DFT results

At the r2SCAN on HSE06 geometries level, the vacancy-scandium pair (V<sub>C</sub>–Sc<sub>Si</sub>) in 4H-silicon carbide (4H polytype, charge 0, spin 1/2, on the hexagonal site of C and the quasi-cubic site of Si, about Cs symmetry, nucleus: Sc with 4 C at 2.13 to 2.91 Å, part of the defect, 2.84 Å from the atom with the most spin) (remark: not checked against measurements) shows a quadrupole coupling eQVzz/h of ⁴⁵Sc of -7.10 MHz. According to r2SCAN on HSE06 geometries, the yttrium-scandium pair (Y<sub>Al</sub>–Sc<sub>Al</sub>) in w-aluminum nitride (charge -1, spin 1/2, about C1 symmetry, nucleus: Sc with 4 N at 2.04 to 2.11 Å, part of the defect and with the most spin) (remark: not checked against measurements; the sign means little, as η is near 1) has a quadrupole coupling eQVzz/h of ⁴⁵Sc of -16.2 MHz. At the DD-PBE0 on HSE06 geometries level, C on O's site next to Sc on Hf's site in monoclinic HfO2 [P21/c] (charge +2, spin 1/2, on the O site with 3 Hf at a mean 2.08 Å, about C1 symmetry, nucleus: Sc with 6 O at 2.04 to 2.24 Å and 1 C at 2.65 Å, part of the defect, 2.65 Å from the atom with the most spin) (remark: not checked against measurements; the sign means little, as η is near 1) shows a quadrupole coupling eQVzz/h of ⁴⁵Sc of -20.3 MHz.